Computed values

- Bi₃V₆Sb (space group #160): SCAN (remark: doubtful: it includes the strain energy of another functional's geometry) enthalpy of mixing ΔH_mix from the R3̄m end members V₃Sb₂ and V₃Bi₂ 15.20 meV/atom
- BiV₃Sb (space group #166): DFT-LDA (remark: doubtful: the cell and its end members may not have kept one structure) enthalpy of mixing ΔH_mix from the R3̄m end members V₃Sb₂ and V₃Bi₂ 24.69 meV/atom